1. first intermediate in the aqueous cleavage of the B-N bond of B(NH2)(OH)-NHB(NH2)2 (a cluster model of boron nitride) by water (helped by H3PO4), 3 further explicit waters, etchant at 1 mol/L, associative path; at this point: adduct: ωB97M-V/SMD//B3LYP-D4 Wiberg bond order between the central B and the leaving N 0.83, IAO net charge q(B) of the central atom 0.84 e, IAO-derived partial atomic charge on the N being displaced -0.84 e